DFT results

Task: estimate the PET-OMat-S (machine-learned potential) result for Ag$_{3}$Cu$_{2}$NiSn$_{2}$ (Amm2) (-0.75% (010) biaxial strain).
Answer: energy relative to the unstrained cell 0.691 meV/atom and mean in-plane stress, positive in tension -0.898 GPa

Q: What does PET-OMAD-S (machine-learned potential) give for rhombohedral elemental antimony (R$\bar{3}$m) (uniaxially strained by +2% along [11$\bar{2}$0])?
A: The energy relative to the unstrained cell is 2.342 meV/atom and the uniaxial stress, positive in tension is 1.243 GPa.